Computed values

1. C18H30O2 (P-1): r2SCAN+rVV10 energy above the ground-state hull 109 meV atom⁻¹, energy of cohesion 4.48 eV/atom, theoretical density 1.19 g/cm^3